DFT results

Formula, Symmetry, Case, Method, Remark, Result
gas-phase reaction MgBr → Mg + Br, -, -, PBE0-D3(BJ), -, "Mg-Br bond distance to the departing ligand in the reactant complex 2.363 Å; overall Wiberg-Mayer bond order between the leaving ligand and the rest of the complex 0.39; relaxed force constant (1/compliance constant) of the scissile bond 145 N/m; QTAIM charge of the leaving ligand in the reactant -0.85 e; bond snapping energy (electronic, unrelaxed fragments) 280 kJ/mol"
bare wurtzite ZnO(10-10), -, "ordered monolayer of the thiol C8H18S (R-SH → RS* + H*, R = octyl, H* on a surface anion), 3.98 molecules per nm², 2 per cell", optB88-vdW on rev-vdW-DF2 geometries, not checked against measurements, SAM formation energy per molecule vs the unfunctionalized surface and gas-phase precursor (negative if exothermic) -2.74 eV
N diffusion into the Ru(0001) surface, -, "the most weakly bound atom of an adsorbed layer of 10.5 N atoms/nm² (6 per cell), with the others left on the surface, from its most stable site on the surface to that up to 2.15 Å deep", RPBE + harmonic transition-state theory on rescaled rev-vdW-DF2 geometries and vibrations, "not checked against measurements; metastable, as a structure with two adatoms bonded lies lower", log₁₀[k(200 °C)/s⁻¹] -5.7; log₁₀[k(300 °C)/s⁻¹] -2.4; log₁₀[k(400 °C)/s⁻¹] -0.1
a 5-layer stack of WS2 in AbA BaB CbC BcB CbC stacking, -, "sites lettered from the bottom, anions in capitals", r2SCAN+rVV10, not checked against measurements, change in average atomic-site electrostatic potential from layer 1 to layer 2 (numbered from the bottom up) 7.5 mV; interlayer electron transfer from layer 1 up to layer 2 -0.05 ×10¹² cm⁻²; change in average atomic-site electrostatic potential from layer 2 to layer 3 (numbered from the bottom up) 55.4 mV; interlayer electron transfer from layer 2 up to layer 3 -1.69 ×10¹² cm⁻²; change in average atomic-site electrostatic potential from layer 3 to layer 4 (numbered from the bottom up) -0.6 mV; interlayer electron transfer from layer 3 up to layer 4 0.04 ×10¹² cm⁻²
amorphous Ta2O5 with 4.7 OH per nm², -, "reaction O-H* + HfCl4 → O-HfCl3* + HCl at a full inhibitor layer of acetic acid (bound by AcOH + OH* → C2H3O2* + H2O; 3.9 per nm²), less one molecule per cell,, 1.27 nm² cell, gas at 10 Pa", transition-state theory on ωB97M-V//r2SCAN+rVV10, not checked against measurements; one patch of a glass that a learned potential made; other bonds change too; the slab has a lower form; with estimated vibrations, "lg(r_net / s⁻¹) per site, competing pathways excluded, T = 150 °C 4.1; lg(r_net / s⁻¹) per site, competing pathways excluded, T = 250 °C 4.1; lg(r_net / s⁻¹) per site, competing pathways excluded, T = 350 °C 4.1"
InGaZnO4, "P2/m, No. 10", "Si–N complex (SiGa–NO), Ga and Zn ordered in rows, charge +1, C1 symmetry, local vibrational mode: the 2nd highest of 4, shared by the defect's N and Si", HSE06 at r2SCAN's lattice, "its lab check passed, but had no case like this", ω_harm 846 cm-1
bare Pt(111), -, "reaction Ru(tmm)(CO)3 → C7H5O3Ru* + H* (by C-H scission; Ru(tmm)(CO)3 = tricarbonyl(trimethylenemethane)ruthenium) at a full inhibitor layer of butanethiol (bound by BuSH → C4H9S* + ½ H2; 5.4 per nm²), 1.67 nm² cell, gas at 10 Pa", transition-state theory on r2SCAN+rVV10, "not checked against measurements; a surface atom is drawn up, over an unknown barrier; from a constrained structure, not a true saddle; the final products' energy is unknown; with estimated vibrations", "lg(r_net / s⁻¹) per site, competing pathways excluded, T = 150 °C -47.5; lg(r_net / s⁻¹) per site, competing pathways excluded, T = 250 °C -38.8; lg(r_net / s⁻¹) per site, competing pathways excluded, T = 350 °C -32.9"
isolated neutral Ta–Ir atom pair, -, "lowest electronic state found, head-on collision, by centre-of-mass energy", scalar-relativistic r2SCAN, "not checked against measurements; lacks spin-orbit coupling, which matters here", turning-point distance for a collision energy of 1 eV 1.688 Å; turning-point distance for a collision energy of 3 eV 1.651 Å; turning-point distance for a collision energy of 10 eV 1.557 Å; turning-point distance for a collision energy of 30 eV 1.410 Å; turning-point distance for a collision energy of 100 eV 1.197 Å